Calculated properties

[HSE06@PBE] ordered In₀.₅Al₀.₅N [I-42d]: theoretical smallest direct gap = 2.359 eV [observed: In0.5Al0.5N (alloy, wurtzite, P63mc): optical gap 2.56 eV (film, sputtered on sapphire, degenerate n-type 10^20-10^21 cm-3, Burstein-Moss shifted)]
[PBE0@PBE] SnGeSi₂O₈ [Immm], -2% [100] uniaxial strain: theoretical smallest direct gap = 5.421 eV